ScNiAl2 in Cmcm, no. 63 (structure optimized with r2SCAN, axes chosen so that b > c > a) was studied in LAK, where its areal ballistic conductance for transport normal to the (001) plane equals 0.350 ×10¹⁵ S/m², its areal ballistic conductance for transport normal to the (100) plane equals 0.552 ×10¹⁵ S/m², its areal ballistic conductance for transport normal to the (010) plane equals 0.415 ×10¹⁵ S/m², its areal ballistic conductance for transport normal to the (110) plane equals 0.559 ×10¹⁵ S/m², its areal ballistic conductance for transport normal to the (101) plane equals 0.505 ×10¹⁵ S/m² and its areal ballistic conductance for transport normal to the (011) plane equals 0.407 ×10¹⁵ S/m².
polar orthorhombic (Pca21) Hf0.5Zr0.5O2 with Ti on 6.25% of the cation sites (clamped to the polar phase's (111) plane at -1% biaxial strain, in its own lowest orientation, one quasi-random Hf15Zr15Ti2O64 cell) was studied in DFT-PBEsol (remark: not checked against measurements), where its shortest lattice parameter of the pseudocubic cell equals 4.995 Å, its intermediate pseudocubic lattice parameter equals 5.024 Å and its length of the longest pseudocubic cell edge equals 5.209 Å.